Calculated properties

When Na₄OsN₃ (space group Cc, #9) is calculated with DFT-r2SCAN, the field gradient Vzz (Os) is 39.9 ×10²¹ V/m², the field gradient's asymmetry (Os) is 0.29, the quadrupole coupling size (Os) is 831 MHz and the highest NQR line (Os) is 421 MHz.

We ran r2SCAN+rVV10 on CaYAuTe₃ (space group Pnma, #62) and found that its field gradient Vzz (Au) is 6.68 ×10²¹ V/m², its field gradient's asymmetry (Au) is 0.54, its quadrupole coupling size (Au) is 88.4 MHz and its highest NQR line (Au) is 46.3 MHz.

We ran r2SCAN+U on Cu₂NpIrO₈ (space group Cmmm, #65) and found that its quadrupole coupling size (Ir) is 209 MHz and its highest NQR line (Ir) is 115 MHz.

We ran DFT-r2SCAN on Au-197 Mossbauer data on La₆Ag₅Au (space group Cmmm, #65) and found that its quadrupole splitting (Au) is 0.16 mm/s, its field gradient Vzz (Au) is 1.47 ×10²¹ V/m² and its field gradient's asymmetry (Au) is 0.27.

We ran r2SCAN+U on Eu2GeS4 (space group P21/m) and found that its Curie Weiss temperature is 0.77 K.

When Ca₂IrAgN (space group P4/mmm, #123) is calculated with DFT-r2SCAN, the field gradient Vzz (Ir) is -51.7 ×10²¹ V/m² and the field gradient's asymmetry (Ir) is 0.00.

We ran DFT-r2SCAN on Sr5PdAu2 (space group I4/mcm) and found that its lowest plasmon is 4.72 eV and its width of clear window above plasmon is 0.00 eV.

We ran DFT-r2SCAN on MgHgZnF₆ (space group P3̄1c, #163) and found that its field gradient Vzz (Hg) is -0.62 ×10²¹ V/m² and its field gradient's asymmetry (Hg) is 0.00.

We ran DFT-r2SCAN on Zr4PtGa (space group P4/mcc) and found that its resistivity times mean free path along worst axis is 26.3 ×10⁻¹⁶ Ω m².

We ran DFT-r2SCAN on CaMo₂O₄ (space group Pnma, #62) and found that its Curie Weiss temperature is -941 K.

We ran r2SCAN+U on Mn2ScO6 (space group P-31m) and found that its bulk over shear modulus is 3.15.

When Cl on O's site in CaC2O4 (space group Pmna) (site 4h at 0 0.47 0.18) is calculated with r2SCAN with HSE06 band edges, the transition level below conduction band (0/-1) is 0.11 eV.

We ran r2SCAN + spin-orbit coupling on La₂Mg₄FeCu (space group Amm2, #38) and found that its orbital moments (spins along c, Fe) is 0.061 μB and its orbital moments (spins along a, Fe) is 0.055 μB.

We ran r2SCAN + spin-orbit coupling on Cr2TaSe6 (space group C2/m) and found that its magnetic anisotropy constant is 0.021 MJ/m³ and its magnetic anisotropy energy is 0.013 meV per magnetic atom.